Simulation summary

Formula  System  Method  Remark  Result
pair of hydrogen atoms in a single oxygen vacancy in a-InGaZnO4 at a low density of 4.75 g/cm³  site-averaged  HISS  a learned potential made the glass; not checked against measurements  reaction energy per H for filling the vacancy from H2 gas (negative = favorable), charge state 0 when empty and 0 when filled, Fermi level at the CBM 0.02 eV; reaction energy per H for filling the vacancy from H2 gas (negative = favorable), charge state +2 when empty and 0 when filled, Fermi level at the CBM -0.68 eV
SiO2 in non-crystalline form  reaction Si-O + HF → Si-F + H-O of one molecule with one Si-O bond, one site picked for a low-lying product, d(Si–O) = 1.65 Å, ∠Si–O–Si = 157°, attacked Si bound to 4 O, leaving O to 2 Si  r2SCAN on r2SCAN+rVV10 geometries  not checked against measurements; a learned potential made the glass  initial-state energy (molecule next to the bond) referenced to the free gas and the bare glass -0.12 eV